Computed values

r2SCAN+D3(BJ) predicts that BCl in P42/nmc (at 1 GPa) has a theoretical electronic band gap of 3.15 eV.

SOGGA11-X gives InAl2P2Sb in No. 8 (uniaxial [100] strain of +2.4%, laterally clamped) a theoretical electronic band gap of 3.33 eV.

HSE06 predicts that CdRh2Al in No. 225 (with the lattice vectors of CdRh2In) has a theoretical electronic band gap of 0.00 eV.

r2SCAN predicts that Cs3RbCu2AsP in No. 6 has a theoretical electronic band gap of 1.02 eV.